{"compound": "Nb2AlC", "space_group": "R-3m", "lab value": "Nb2AlC (P63/mmc): density 6.5 g/cm³", "method": "r²SCAN", "density [g/cm³]": 6.298, "mean distance to the nearest neighbour [Å]": 2.361, "lattice constant a [Å]": 3.116, "lattice constant c [Å]": 21.15, "mean distance from the Nb site to its 3 nearest neighbours [Å]": 2.174}
{"compound": "ordered Ba0.25Sr0.75O", "space_group": "Pm-3m, no. 221", "system": "at p = 8 GPa", "method": "rigid-ion Morse (force field)", "volume [Å³/atom]": 16.5}
{"compound": "PtS", "space_group": "P4_2/m, no. 84", "system": "ε = -4.5% along [110], all other strain components zero", "lab value": "unstrained PtS (P42/mmc): optical gap 0.8 eV (298 K)", "method": "HSE", "calculated band gap [eV]": 1.24}
{"compound": "ordered In0.8Ga0.2P0.2As0.8", "space_group": "R3m, no. 160", "method": "rev-vdW-DF2", "remark": "doubtful: it includes the strain energy of another functional's geometry", "formation energy [eV/atom]": -0.20}
{"compound": "InRh4HfMg2", "space_group": "P4/mmm, no. 123", "method": "GGA-PBEsol", "lowest optical phonon at the zone centre (negative if imaginary) [cm⁻¹]": 104.6, "resistivity from phonons at 300 K (in the basal plane) [μΩ cm]": 6.339, "resistivity from phonons at 300 K (along c) [μΩ cm]": 5.347, "electron-phonon coupling constant λ": 0.077, "electrons' mean free path at 300 K [nm]": 43.37}
{"compound": "Bi2Mg4O", "space_group": "I4/mmm, no. 139", "method": "GGA-PBEsol", "volume [Å³/atom]": 20.2}
{"compound": "CuNCO", "space_group": "Cmcm, no. 63", "method": "HSE06+D3", "highest zone-centre vibration of the computed cell [cm⁻¹]": 2282}
{"compound": "Sr2Ca4P3At3", "space_group": "C2/m", "method": "PET-MAD-S 1.6+D3(BJ) (machine-learned potential)", "transverse speed of sound in a polycrystal [km/s]": 1.963, "elastic Debye temperature [K]": 203.9}
{"compound": "PdGa2", "space_group": "Fm-3m", "method": "WC", "density of states within about 0.2 eV of the Fermi level [states/eV per atom]": 0.379, "mean Fermi velocity [10⁵ m/s]": 10.65}
{"compound": "PtLaSb", "space_group": "P3m1, no. 156", "method": "PET-MAD-S 1.6 (machine-learned potential)", "remark": "doubtful", "shear modulus (Hill average) [GPa]": 27.54, "Young's modulus (Hill average) [GPa]": 74.38, "elastic constant C11 [GPa]": 149.7, "elastic constant C12 [GPa]": 113.9, "elastic constant C13 [GPa]": 42.53, "elastic constant C33 [GPa]": 99.70}
{"compound": "wurtzite ZnS", "system": "at p = 4 GPa", "lab value": "ZnS (2H, P63mc) at ambient pressure: band gap 3.91 eV (2 K, gap at Gamma)", "method": "r²SCAN", "calculated band gap [eV]": 3.01}
{"compound": "HfSeH2", "space_group": "R3m, no. 160", "method": "LDA", "volume [Å³/atom]": 11.3}